Calculated properties

The vacancy-silicon pair (VO–SiHf) in monoclinic hafnia in P2_1/c (O site, CN = 3 (Hf), d_avg = 2.08 Å, M = 0 μB (q = 0), 1 μB (q = -1)) was studied in HISS (remark: one vibration describes it poorly; the carrier changes its orbital on the way; the host also self-traps holes; such barriers missed their lab check, and real ones can be far lower), where its non-radiative hole-capture barrier by Marcus theory, starting from charge state -1 equals 2.36 eV.

The oxygen-aluminum pair (O_i–Al_Y) in C-type yttria (charge -2, C1 symmetry, local vibrational mode: the highest of 5, shared by the defect's O and Al) was studied in PBEsol at r²SCAN's lattice (remark: its lab check passed, but had no case like this), where its harm. freq. equals 756 cm^-1.

A Zn atom (bonded to 4 O; 3.82 Å from the defect) at interstitial H (charge +1; as a hydroxyl; nearest metals Zn at 2.3 Å, Ga at 2.4 Å, Zn at 2.5 Å, Ga at 2.7 Å and Ga at 3.2 Å) in amorphous Ga-Zn oxide (Ga:Zn = 2:1) was studied in LAK on r²SCAN geometries (remark: such values missed their lab check; a learned potential made the glass; includes a lasting rearrangement of the glass), where its electric quadrupole interaction constant C_Q(⁶⁷Zn) equals 23.3 MHz.

A copper-for-gallium substitution (CuGa) in gallium phosphide (charge -1, spin 1/2, about C1 symmetry, nucleus: P with 1 Cu at 2.30 Å and 3 Ga at 2.34 to 2.36 Å, 2.3 Å from the atom with the most spin) was studied in PBEsol on HSE06 geometries (remark: the isotropic part lacks core polarization; in a test radical the isotropic part was over 25% off the all-electron value), where its isotropic ³¹P hyperfine coupling constant equals 163 MHz and its ³¹P anisotropic hyperfine coupling constant b (A∥ = a + 2b) equals 60.9 MHz.

Within B3LYP-D4/C-PCM, the second transition state in the aqueous cleavage of the Si-O bond of Si(OH)2F-OH by H2F3⁻ (3 further explicit waters, etchant at 1 mol/L, associative path; at this point: 3 H transfers) is found to have a r(Si–O_leaving) of 1.716 angstrom and an imaginary frequency magnitude of 509 cm^-1.

The zirconium-magnesium pair (ZrAl–MgAl) in α-aluminum oxide (charge +1, spin 1/2, about C1 symmetry, nucleus: Al with 6 O at 1.85 to 1.96 Å, 1.94 Å from the atom with the most spin) was studied in DD-PBE0 on HSE06 geometries, where its ²⁷Al quadrupolar coupling constant equals 4.35 MHz and its site spin magnetisation (Voronoi-cell integration) equals -0.005 electrons.

an unsaturated bond on a Ge atom bonded to three other Ge atoms, close to the interface of GeO2 on Ge(001) (0.9 Å into the Ge from interface 1, total charge 0, reaction: Ge• + H2O → Ge-OH + H) was studied in r²SCAN (remark: one path at one site in one model; the bonds that change differ from those named; the released atom ends up bonded, not free; may include a change elsewhere in the stack; not checked against measurements), where its energy of the transition state with respect to the neutral dangling bond plus free H2O equals 1.43 eV and its final-state energy on the reaction path, measured from the unreacted neutral dangling bond and isolated H2O equals 1.04 eV.

La on Zr's site in HfZrO4 in P21 (an ordered alloy, in the growth that favours it most, with chemical potentials relative to the elements of -8.08 eV for La and -9.04 eV for Zr) was studied in r²SCAN with HSE06 band edges (remark: not checked against measurements), where its E_f(q = +1, EF = E_VBM) equals 2.19 eV.